- LaFAt2 (R3m), sheet, 1 layer: r2SCAN+D3(BJ) cleavage energy E_cl 0.24 J/m²
- Ti₂N₂O (No. 36): PBEsol (remark: without LO-TO splitting) highest phonon wavenumber at q = 0 (without LO–TO splitting) 870 1/cm
- PtSrTeO₆(112̄0) surface (No. 149), slab thickness = 5.2 Å: MACE-MPA-0 (machine-learned potential) surface formation energy 1.09 J/m²
- ZrPtIn5 (P4/mmm), Cu substituting for Pt, 1 in 4: r2SCAN unit-cell edge length a 4.616 angstrom, c 7.261 angstrom, average of the 8 shortest interatomic distances from the doping site 2.728 angstrom, change in average atomic volume -0.417 %